[HSE06] Li3Au(OH)2 in Pmmn: computed direct gap Eg^dir = 2.36 eV
[HSE06] CaBeC in P63/mmc: computed direct gap Eg^dir = 0.69 eV